Simulation summary

Co3AuSn2 (P-3m1, trigonal) / r²SCAN / lattice parameter a 4.350 Å / lattice constant c 5.402 Å / ρ 11.47 g/cm3 / mean nearest-neighbour (NN) spacing 2.620 Å / minimum atomic pair distance r_min 2.580 Å
PdCuIn4 (I422, tetragonal) / r²SCAN / lattice parameter a 6.646 Å / lattice constant c 5.405 Å / ρ 8.755 g/cm3 / mean nearest-neighbour (NN) spacing 2.791 Å / minimum atomic pair distance r_min 2.702 Å
Ge3Si (P3, trigonal) / r²SCAN / lattice parameter a 6.841 Å / lattice constant c 6.525 Å
γ-Nb5Si3, lithium substitutional on silicon (LiSi), 1 in 12 / r²SCAN / lattice parameter a 7.548 Å / lattice constant c 5.237 Å / average nearest-neighbor distance at the 11-coordinate dopant site 2.768 Å / change in cell volume per atom 0.014 %
Zn2Sn2P3Sb (C2, monoclinic), silicon substitutional on antimony (SiSb), 1 in 4 / r²SCAN / lattice parameter a 12.95 Å / unit cell dimension b 5.772 Å / lattice constant c 5.766 Å / average nearest-neighbor distance at the 4-coordinate dopant site 2.490 Å / change in cell volume per atom -1.757 %
Pd2P (Fm-3m, cubic), platinum substitutional on palladium (PtPd), 1 in 16 / r²SCAN / lattice parameter a 5.693 Å / average nearest-neighbor distance at the 4-coordinate dopant site 2.427 Å / change in cell volume per atom 0.116 %
beta-Si3N4, indium substitutional on silicon (InSi), 1 in 12 / r²SCAN / lattice parameter a 7.727 Å / lattice constant c 2.954 Å / average nearest-neighbor distance at the 4-coordinate dopant site 2.020 Å / change in cell volume per atom 4.984 %
InGaAlP3 (P1, triclinic) / r²SCAN / lattice parameter a 3.959 Å / unit cell dimension b 6.878 Å / lattice constant c 10.48 Å
zinc blende InP, yttrium substitutional on indium (YIn), 1 in 16 / r²SCAN / lattice parameter a 5.934 Å / average nearest-neighbor distance at the 4-coordinate dopant site 2.692 Å / change in cell volume per atom 1.378 %
CaWO4 (I4_1/amd, tetragonal) / HSE / lattice parameter a 7.387 Å / lattice constant c 6.683 Å / ρ 5.244 g/cm3 / mean nearest-neighbour (NN) spacing 1.870 Å / minimum atomic pair distance r_min 1.770 Å [measured: CaWO4 (scheelite, I41/a): density = 6.1 g/cm³ (specific gravity)]
Th2NAsO (P3m1, trigonal) / r²SCAN / lattice parameter a 4.058 Å / lattice constant c 6.995 Å
Cr3AgO8 (P-1) / r²SCAN / lattice parameter a 5.034 Å / unit cell dimension b 5.034 Å / lattice constant c 6.891 Å
La2Zn2Al3 (Cmcm), Y substituting for La (12-fold site), 12.5% Y / r²SCAN / lattice parameter a 4.548 Å / unit cell dimension b 19.40 Å / lattice constant c 7.170 Å / average nearest-neighbor distance at the 12-coordinate dopant site 3.209 Å / change in cell volume per atom -1.536 %
ScZrPd6 (P4/mmm, tetragonal) / r²SCAN / lattice parameter a 3.987 Å / lattice constant c 7.990 Å
Co3Si (P6_3/mmc, hexagonal), copper substitutional on cobalt (CuCo), 1 in 18 / r²SCAN / lattice parameter a 4.910 Å / lattice constant c 3.920 Å / average nearest-neighbor distance at the 12-coordinate dopant site 2.454 Å / change in cell volume per atom 0.683 %
full-Heusler MnCo2Si, germanium substitutional on silicon (GeSi), 1 in 8 / r²SCAN / lattice parameter a 5.597 Å / average nearest-neighbor distance at the 8-coordinate dopant site 2.452 Å / change in cell volume per atom 0.667 %
VPd4Cu3 (Pmma, orthorhombic) / GGA-PBEsol / lattice parameter a 8.631 Å / unit cell dimension b 5.471 Å / lattice constant c 4.458 Å
Ni9In2Sn (P4/mmm, tetragonal), zinc substitutional on nickel (ZnNi) (site 1 of 4), 1 in 36 / r²SCAN / lattice parameter a 3.720 Å / lattice constant c 11.00 Å / average nearest-neighbor distance at the 12-coordinate dopant site 2.628 Å / change in cell volume per atom 0.522 %
Mg3Pd4Al2 (P-3m1) / r²SCAN / lattice parameter a 4.370 Å / lattice constant c 8.376 Å
LiCdInSe3 (Cm, monoclinic), chlorine substitutional on selenium (ClSe) (next to 1 Cd, 2 In and 1 Li), 1 in 18 / r²SCAN / lattice parameter a 14.05 Å / unit cell dimension b 4.311 Å / lattice constant c 5.975 Å / average nearest-neighbor distance at the 4-coordinate dopant site 2.739 Å / change in cell volume per atom 0.889 %
PtCu6Zn (P4/mmm), Hg substituting for Zn, 1 in 4 / r²SCAN / lattice parameter a 5.190 Å / lattice constant c 3.693 Å / average nearest-neighbor distance at the 12-coordinate dopant site 2.650 Å / change in cell volume per atom 1.806 %
WNi6Ga (P4/mmm, tetragonal) / r²SCAN / lattice parameter a 3.570 Å / lattice constant c 7.115 Å
ZnAl2O4 spinel (Fd-3m), Pb substituting for Zn, 1 in 4 / HSE / lattice parameter a 8.246 Å / average nearest-neighbor distance at the 4-coordinate dopant site 2.195 Å / change in cell volume per atom 6.269 %
Mg5In (C2), Au substituting for Mg (site 5 of 5), 1 in 50 / r²SCAN / lattice parameter a 3.211 Å / unit cell dimension b 16.45 Å / lattice constant c 5.087 Å / average nearest-neighbor distance at the 12-coordinate dopant site 3.106 Å / change in cell volume per atom -0.830 %